DFT results

At the DFT-PBE level, IrNi3Si4 in #6 ((100) biaxial strain, ε = -1%) shows a cell volume per atom of 12.8 Å³/atom.